DFT results

1. Ti4TaC5 (space group I4/mmm, no. 139): r2SCAN meta-GGA crystallographic density Dx 6.93 g/cm³, decomposition energy ΔEd (compound minus competing phases) 14 meV per atom, atomisation energy per atom 7.44 eV/atom, total DOS at the Fermi energy 0.19 per eV per atom
2. YGa12Al3P16 (space group I-43m, no. 217): r2SCANh calculated band gap Eg 2.34 eV
3. brownmillerite-type Sr2In2O5, In-site Ag (AgIn): r2SCAN, against HSE06's band edges donor ionization energy 1.89 eV, acceptor charge transition level referenced to the VBM 1.57 eV, depth of the deepest CTL from the closest band edge 0.73 eV, defect PL peak position 0.87 eV, classical capture barrier 0.27 eV
4. cubic zinc selenide, neutral Se-site vacancy (VSe), Se-rich limit: r2SCAN+rVV10 energy of formation 3.97 eV
5. (110)-oriented TiBi2 surface (space group I4/mcm, no. 140): r2SCAN meta-GGA γ_surf 0.63 J/m²
6. (110)-oriented Sc5Te4 surface (space group I4/m, no. 87): r2SCAN+rVV10 vacuum work function 3.22 eV
7. Ni2GeO4 (space group Fd-3m): r2SCAN+U+rVV10 largest atomic magnetic moment 1.70 μB, μ0M 0.00 T, magnetic energy difference ΔE = E_other − EFM (lowest-energy other order) -3 meV per magnetic atom; vs measured: ordered moment = 2.2 μB (cubic, for Ni, 4.2 K)
8. Gd4PdO7 (space group P-1): r2SCAN meta-GGA shear modulus G 65 GPa, modulus of elasticity 171 GPa
9. (321)-oriented A15 V3As surface: DFT (PBEsol) γ_surf 2.60 J/m²
10. Hf5Ga4 (space group Pnma, no. 62): r2SCAN meta-GGA (remark: the magnetic order is undecided) largest atomic magnetic moment 0.13 μB, μ0M 0.05 T, magnitude of the spin polarisation P at the Fermi energy 9 %
11. chalcopyrite ZnGeSb2, neutral Zn-site vacancy (VZn): r2SCAN meta-GGA M_tot(with vacancy) − M_tot(pristine) 0.00 μB
12. Ag12Zn11In12WSe36 (space group Cm): r2SCAN+rVV10 B0 57 GPa